Computed values

optB86b-vdW on r²SCAN geometries predicts that Fe migration by the interstitial mechanism in Ni2Si (Pnma) (axes b < a < c) (remark: not checked against measurements) has an energy barrier for migration parallel to [010] of 0.76 eV, a migration energy in the (001) plane of 0.80 eV, an Em (3D) of 0.84 eV, a transition-state solution energy of Fe, highest saddle, vs. elemental bulk Fe of 3.96 eV, a relative energy of the true interstitial configuration, referenced to the most stable configuration with the atom on a host site of 0.33 eV and an Em for the direct interstitial mechanism, solute never residing on a host site of 1.18 eV. RPBE//rev-vdW-DF2 gives the reaction Cu(P(CH3)3)(Cp)* + H* → Cu(P(CH3)3)* + CpH* on Al-terminated θ-CuAl2(001) precovered with 16.4 H per nm² (slab area 1.83 × 10⁻¹⁴ cm² per cell) (remark: the surface itself rearranges; the layer rearranges into a higher form than its reference, and a lower one may exist; the barrier may be too high, as the path starts above the reactants' lowest state; may include a further rebuilding of the surface; DFT didn't follow the whole path) an E_act vs. separately adsorbed reactants of 0.43 eV. r²SCAN+rVV10 gives the reaction H* + H* → H2(g) (recombinative desorption) at two neighbouring top atoms (Ga-H and Ga-H) on H-covered Al0.5Ga0.5N(0001) (H on three top atoms in four, 1.02 nm² cell) (remark: one random arrangement of the alloy) a dTS(H-H) for the new bond of 0.78 angstrom, an interatomic Ga-H distance at the TS for the shorter of two bonds that break of 2.41 angstrom, a transition-state Ga-H bond length, longer of the two bonds broken of 2.47 angstrom and an imaginary wavenumber of the transition state (lower limit) of 405 cm⁻¹. r²SCAN+rVV10 gives SiH2(NHtBu)2 adsorbed on bare Pt(111) (coverage 0.60 per nm², intact) (remark: this method missed its lab check; at best metastable, as a reacted form is lower in r2SCAN+rVV10) an Ead (negative values indicate attraction to the surface) of -1.06 eV. r²SCAN+rVV10 predicts that the band of the Al-N stretch of N bonded to Al and two C (mixed with the symmetric N-C stretch of CH3 bonded to N; one mode per cell) at the reacting site after the step SiMe3(NMe2) → SiMe3* + NMe2* on Al(111) with no preadsorbed species (computational cell 1.1 nm² in area) (remark: not checked against measurements; the product may have lower forms) has a per-cell infrared absorption intensity for light polarized normal to the surface of 1.5 km/mol. hybrid DFT (HSE06) predicts that a lithium-for-gallium substitution complexed with hydrogen in an interstitial position in gallium nitride (energetically preferred configuration in each charge state) (remark: not checked against measurements) has a change in defect formation energy at -1.5% volumetric strain under hydrostatic deformation, charge state -1, Fermi level at the VBM of 68 meV, a change in defect formation energy at +1.5% volumetric strain under hydrostatic deformation, charge state -1, Fermi level at the VBM of -75 meV, a change in defect formation energy at -2% biaxial strain in the (001) plane for charge state -1, with the Fermi level at the VBM of 46 meV, a change in defect formation energy at +2% biaxial strain in the (001) plane for charge state -1, with the Fermi level at the VBM of -240 meV, a formation enthalpy change of the defect in charge state -1 with uniaxial loading along [100] to -1% strain, preferred orientation, Fermi energy at the valence-band edge of -28 meV and a formation enthalpy change of the defect in charge state -1 with uniaxial loading along [100] to +1% strain, preferred orientation, Fermi energy at the valence-band edge of -52 meV. r²SCAN ΔSCF predicts that an In atom (with a share of the trapped electrons; neighbours O at 2.03, 2.15, 2.21, 2.34 and 2.48 Å; nearest metal In at 2.91 Å; 2.78 Å from the defect) at interstitial H (charge -1; as a hydroxyl; nearest metals In at 2.4 Å, In at 2.6 Å, In at 2.8 Å, In at 2.8 Å and In at 3.5 Å) in amorphous In-Ga oxide (In:Ga = 3:1) (remark: not checked against measurements; a learned potential made the glass; it may ionize in a larger cell; metals trap two of the electrons, and in HSE06 such forms are almost never as stable as charge +1; includes a lasting rearrangement of the glass; without the cell's charged background, about 0.2 eV higher per unit of positive charge) has a ΔEB(In 3d) with respect to the pristine-film In average of -0.26 eV. HISS predicts that H_i defect in amorphous Ga-Zn oxide, cation ratio Ga:Zn = 5:1 (model 8 (174 atoms/cell), Fermi level at EC, reservoir ½H2) (remark: a learned potential made the glass; not checked against measurements) has a formation energy at the most stable site in charge state +1 of 0.12 eV, a formation energy E_f at the most favorable site for charge -1, with the -1 state restricted to the hydride of -0.09 eV and a formation energy of a hydroxyl with two nearby trapped electrons at the most stable site in charge state -1 of -0.17 eV. hybrid DFT (HSE06) predicts that a Si dangling bond (backed by two O and one Si) with added Cl near the interface of SiO2 on Si(111) (1.4 Å into the amorphous SiO2 from interface 1) (remark: one site in one model) has an integrated spin density in charge state 0 of 0.00 μ_B, a Cl–Si bond length, the shortest bond of the Cl atom, in charge state 0 of 2.078 angstrom and a q_IAO(Cl), charge state 0 of -0.29 e. r²SCAN+rVV10 predicts that NH2 adsorbed on Ge(111), with one H on each top Ge atom (coverage 0.80 per nm², intact) (remark: at best metastable, as a reacted form is lower in r2SCAN+rVV10; a bond of the surface opens) has a q_ads (Bader, net) of -0.48 e, an adsorption-induced vacuum level shift of -0.31 eV and an absolute Hirshfeld spin moment of the adsorbate of 0.13 μ_B. rev-vdW-DF2 predicts that the band of the Si-O stretch of OH bonded to Hf and Si (one mode per cell) at the reacting site before the step O-Hf(NEtMe)(OH)2* + H2O → O-Hf(OH)3* + HNEtMe (earlier: Hf(NEtMe)4 binds at O-H and loses NEtMe as HNEtMe, then H2O replaces the grafted group's NEtMe with OH, releasing HNEtMe (twice)) on OH-terminated α-cristobalite SiO2(101) with 4.9 single Si-OH groups per nm² (computational cell 1.6 nm² in area) (remark: such values missed their lab check in r2SCAN+rVV10) has a harmonic wavenumber of 829 cm⁻¹. DFT (r2SCAN) predicts that ordered Sb-for-Ru substitution (1 per 16 Ru sites) in ruthenium (#194) (neutral Ru15Sb supercell, space group P-6m2, uniaxial tension along [0001], all other stress components relaxed) (remark: run without spin, though a magnetic state lies lower at the highest stress) has a true stress in tension at 1% strain of 4.82 GPa, a true stress in tension at 2.5% strain of 11.5 GPa, a true stress in tension at 5% strain of 21.2 GPa, a true stress in tension at 7.5% strain of 28.7 GPa, a true stress in tension at 8.8% strain of 31.3 GPa and a true stress in tension at 10% strain of 33.1 GPa.